Simulation summary

Ca2 O6 Sc1 Ta1 [P2_1/c]
functional: r²SCAN
bulk over shear modulus: 1.72
longitudinal sound speed: 7.40 km/s
transverse sound speed: 4.23 km/s
mean sound speed: 4.70 km/s
Debye temperature: 608 K
minimum lattice thermal conductivity: 1.7 W/(m K)

N12 P6 Te1 Zn4 [I-43m]
functional: r²SCAN
bulk over shear modulus: 1.97
longitudinal sound speed: 8.06 km/s
transverse sound speed: 4.43 km/s
mean sound speed: 4.94 km/s
Debye temperature: 635 K
minimum lattice thermal conductivity: 1.8 W/(m K)

Bi2 Cu2 La1 O4 S2 [I4/mmm]
functional: r²SCAN+rVV10
remark: metallic, and in good metals electrons carry most of the heat
bulk over shear modulus: 2.17
longitudinal sound speed: 4.11 km/s
transverse sound speed: 2.19 km/s
mean sound speed: 2.45 km/s
Debye temperature: 286 K
minimum lattice thermal conductivity: 0.73 W/(m K)

Sr5Ge2As [I4/mcm]
functional: r²SCAN
bulk over shear modulus: 1.37
longitudinal sound speed: 4.03 km/s
transverse sound speed: 2.45 km/s
mean sound speed: 2.70 km/s
Debye temperature: 254 K
minimum lattice thermal conductivity: 0.49 W/(m K)

B1 Co4 P3 [Pm]
functional: r²SCAN
remark: metallic, and in good metals electrons carry most of the heat
bulk over shear modulus: 1.54
longitudinal sound speed: 7.90 km/s
transverse sound speed: 4.66 km/s
mean sound speed: 5.16 km/s
Debye temperature: 703 K
minimum lattice thermal conductivity: 2.0 W/(m K)

C10H16O2 [Cc]
functional: r²SCAN+rVV10
bulk over shear modulus: 1.61
longitudinal sound speed: 4.44 km/s
transverse sound speed: 2.59 km/s
mean sound speed: 2.87 km/s
Debye temperature: 437 K
minimum lattice thermal conductivity: 1.4 W/(m K)

C18H10Cl8CuF4N2S2 [P-1]
functional: r²SCAN+rVV10
bulk over shear modulus: 2.04
longitudinal sound speed: 3.32 km/s
transverse sound speed: 1.81 km/s
mean sound speed: 2.01 km/s
Debye temperature: 250 K
minimum lattice thermal conductivity: 0.67 W/(m K)

Ni1 Ti8 Zn3 [P4/mmm]
functional: r²SCAN
remark: metallic, and in good metals electrons carry most of the heat
bulk over shear modulus: 2.20
longitudinal sound speed: 6.04 km/s
transverse sound speed: 3.21 km/s
mean sound speed: 3.59 km/s
Debye temperature: 427 K
minimum lattice thermal conductivity: 1.1 W/(m K)

Mg1 Ni1 O7 P2 [P-1]
functional: r²SCAN+U
bulk over shear modulus: 1.89
longitudinal sound speed: 7.55 km/s
transverse sound speed: 4.20 km/s
mean sound speed: 4.68 km/s
Debye temperature: 630 K
minimum lattice thermal conductivity: 1.8 W/(m K)

Hf3VIn2C2 [P3m1]
functional: r²SCAN
remark: metallic, and in good metals electrons carry most of the heat
bulk over shear modulus: 1.33
longitudinal sound speed: 5.00 km/s
transverse sound speed: 3.06 km/s
mean sound speed: 3.38 km/s
Debye temperature: 394 K
minimum lattice thermal conductivity: 0.95 W/(m K)

Ba1 Ni1 O5 Tm2 [Pnma]
functional: r²SCAN+U
bulk over shear modulus: 1.86
longitudinal sound speed: 5.45 km/s
transverse sound speed: 3.05 km/s
mean sound speed: 3.40 km/s
Debye temperature: 429 K
minimum lattice thermal conductivity: 1.2 W/(m K)

C1 Se2 V2 [P-3m1]
functional: r²SCAN+rVV10
remark: metallic, and in good metals electrons carry most of the heat
bulk over shear modulus: 1.45
longitudinal sound speed: 4.68 km/s
transverse sound speed: 2.81 km/s
mean sound speed: 3.10 km/s
Debye temperature: 376 K
minimum lattice thermal conductivity: 0.95 W/(m K)

YSbO4 [P-1]
functional: r²SCAN
bulk over shear modulus: 2.37
longitudinal sound speed: 6.41 km/s
transverse sound speed: 3.33 km/s
mean sound speed: 3.73 km/s
Debye temperature: 478 K
minimum lattice thermal conductivity: 1.4 W/(m K)

URuSn [P-62m]
functional: r²SCAN
remark: metallic, and in good metals electrons carry most of the heat
bulk over shear modulus: 2.84
longitudinal sound speed: 4.03 km/s
transverse sound speed: 1.97 km/s
mean sound speed: 2.22 km/s
Debye temperature: 240 K
minimum lattice thermal conductivity: 0.59 W/(m K)

Ga2 Mg1 Te4 [I-42m]
functional: r²SCAN+rVV10
bulk over shear modulus: 2.05
longitudinal sound speed: 3.33 km/s
transverse sound speed: 1.81 km/s
mean sound speed: 2.02 km/s
Debye temperature: 190 K
minimum lattice thermal conductivity: 0.39 W/(m K)

ordered Zr0.5Ti0.5Rh [Cmcm]
functional: r²SCAN
remark: metallic, and in good metals electrons carry most of the heat
bulk over shear modulus: 3.17
longitudinal sound speed: 5.49 km/s
transverse sound speed: 2.59 km/s
mean sound speed: 2.91 km/s
Debye temperature: 341 K
minimum lattice thermal conductivity: 0.92 W/(m K)

Ca5Cu2In [I4/mcm]
functional: r²SCAN
remark: metallic, and in good metals electrons carry most of the heat
bulk over shear modulus: 2.07
longitudinal sound speed: 4.13 km/s
transverse sound speed: 2.24 km/s
mean sound speed: 2.50 km/s
Debye temperature: 243 K
minimum lattice thermal conductivity: 0.51 W/(m K)

ordered Hf0.5Zr0.5V2 [F222]
functional: r²SCAN
remark: metallic, and in good metals electrons carry most of the heat
bulk over shear modulus: 3.35
longitudinal sound speed: 4.55 km/s
transverse sound speed: 2.10 km/s
mean sound speed: 2.37 km/s
Debye temperature: 274 K
minimum lattice thermal conductivity: 0.74 W/(m K)
observed: Hf0.5Zr0.5V2 (alloy, Laves phase, Fd-3m): Debye temperature 197 K (calorimetric)

Pb6LaO7Cl [C2/m]
functional: r²SCAN+rVV10
bulk over shear modulus: 2.15
longitudinal sound speed: 2.43 km/s
transverse sound speed: 1.30 km/s
mean sound speed: 1.45 km/s
Debye temperature: 158 K
minimum lattice thermal conductivity: 0.37 W/(m K)

Ge2 O7 Sn2 [P-1]
functional: r²SCAN
bulk over shear modulus: 2.04
longitudinal sound speed: 5.03 km/s
transverse sound speed: 2.74 km/s
mean sound speed: 3.05 km/s
Debye temperature: 381 K
minimum lattice thermal conductivity: 1.0 W/(m K)

Ru4 Y1 Zr3 [R-3m]
functional: r²SCAN
remark: metallic, and in good metals electrons carry most of the heat
bulk over shear modulus: 2.16
longitudinal sound speed: 5.55 km/s
transverse sound speed: 2.97 km/s
mean sound speed: 3.32 km/s
Debye temperature: 378 K
minimum lattice thermal conductivity: 0.94 W/(m K)

As1 Bi1 Ca3 [Pmmn]
functional: r²SCAN+rVV10
bulk over shear modulus: 1.58
longitudinal sound speed: 4.14 km/s
transverse sound speed: 2.43 km/s
mean sound speed: 2.69 km/s
Debye temperature: 257 K
minimum lattice thermal conductivity: 0.52 W/(m K)

ordered ZrIn0.8Ga0.2 [P4/mmm]
functional: r²SCAN
remark: metallic, and in good metals electrons carry most of the heat
bulk over shear modulus: 1.84
longitudinal sound speed: 4.80 km/s
transverse sound speed: 2.70 km/s
mean sound speed: 3.00 km/s
Debye temperature: 322 K
minimum lattice thermal conductivity: 0.74 W/(m K)

Ge2 Pd1 Sn3 Sr3 [P-62m]
functional: r²SCAN
remark: metallic, and in good metals electrons carry most of the heat
bulk over shear modulus: 2.66
longitudinal sound speed: 3.60 km/s
transverse sound speed: 1.80 km/s
mean sound speed: 2.02 km/s
Debye temperature: 203 K
minimum lattice thermal conductivity: 0.45 W/(m K)

F4 Na1 Sc1 [P3_1]
functional: r²SCAN
bulk over shear modulus: 1.90
longitudinal sound speed: 5.90 km/s
transverse sound speed: 3.28 km/s
mean sound speed: 3.65 km/s
Debye temperature: 470 K
minimum lattice thermal conductivity: 1.3 W/(m K)

O1 Zn1 [Pm-3n]
functional: r²SCAN
bulk over shear modulus: 4.44
longitudinal sound speed: 5.78 km/s
transverse sound speed: 2.41 km/s
mean sound speed: 2.72 km/s
Debye temperature: 333 K
minimum lattice thermal conductivity: 0.99 W/(m K)
observed: O1 Zn1 (P63mc): transverse speed of sound 2.72 km/s, Debye temperature 416 K; O1 Zn1 (zincite, P63mc): longitudinal speed of sound 6.4 km/s

Rh4PdAl5 [P4/mmm]
functional: r²SCAN
remark: metallic, and in good metals electrons carry most of the heat
bulk over shear modulus: 2.04
longitudinal sound speed: 6.46 km/s
transverse sound speed: 3.51 km/s
mean sound speed: 3.92 km/s
Debye temperature: 491 K
minimum lattice thermal conductivity: 1.3 W/(m K)

O8 Rb3 Ta1 [I-42m]
functional: r²SCAN
bulk over shear modulus: 2.17
longitudinal sound speed: 3.44 km/s
transverse sound speed: 1.84 km/s
mean sound speed: 2.05 km/s
Debye temperature: 239 K
minimum lattice thermal conductivity: 0.61 W/(m K)

Al1 Ba2 Nd1 O5 [P2_1]
functional: r²SCAN
bulk over shear modulus: 1.65
longitudinal sound speed: 4.58 km/s
transverse sound speed: 2.65 km/s
mean sound speed: 2.94 km/s
Debye temperature: 342 K
minimum lattice thermal conductivity: 0.84 W/(m K)

ordered SrZn2Ge1.5Si0.5 [P-4m2]
functional: r²SCAN
remark: metallic, and in good metals electrons carry most of the heat
bulk over shear modulus: 1.81
longitudinal sound speed: 4.52 km/s
transverse sound speed: 2.55 km/s
mean sound speed: 2.83 km/s
Debye temperature: 311 K
minimum lattice thermal conductivity: 0.73 W/(m K)

P2 S3 Sn1 Y6 [C2/m]
functional: r²SCAN
remark: metallic, and in good metals electrons carry most of the heat
bulk over shear modulus: 1.57
longitudinal sound speed: 5.62 km/s
transverse sound speed: 3.30 km/s
mean sound speed: 3.66 km/s
Debye temperature: 381 K
minimum lattice thermal conductivity: 0.83 W/(m K)

Mn1 Mo1 V6 [P4/mmm]
functional: r²SCAN
remark: metallic, and in good metals electrons carry most of the heat
bulk over shear modulus: 4.13
longitudinal sound speed: 5.22 km/s
transverse sound speed: 2.23 km/s
mean sound speed: 2.53 km/s
Debye temperature: 317 K
minimum lattice thermal conductivity: 0.96 W/(m K)